Computed values

Compound; Case; Method; Remark; ΔE_rxn (species adsorbed separately) [eV]
HCHO* → HCO* + H* on Ru(0001) at a MeCp precoverage of 1.9 nm⁻²; 1.59 nm² surface supercell; r2SCAN+rVV10//rev-vdW-DF2; "not checked against measurements; an adsorbed state may be short-lived"; -0.51